Simulation summary

* m-HfO2, Y–Sc defect pair (Y_Hf–Sc_Hf), charge -1, spin 1/2, about C1 symmetry, nucleus: Hf with 7 O at 2.03 to 2.22 Å, 2.22 Å from the atom with the most spin: PBEsol on HSE06 geometries (remark: this charge is never the stable one; the isotropic part lacks core polarization) ¹⁷⁷Hf Fermi contact hyperfine interaction -11.0 MHz, ¹⁷⁷Hf dipolar HFC A_dip (A∥ = A_iso + 2A_dip) -0.36 MHz